Calculated properties

[DFT-r2SCAN] BaVO3 (No. 194): ρ_calc = 6.05 g/cm³, energy above the convex hull of competing phases = 56 meV/atom, cohesive energy per atom = 6.02 eV/atom, density of states at the Fermi level = 0.24 per eV per atom
[r²SCAN+rVV10] BeB2C4N2 (No. 164): ρ_calc = 3.37 g/cm³, energy above the convex hull of competing phases = 280 meV/atom, cohesive energy per atom = 6.72 eV/atom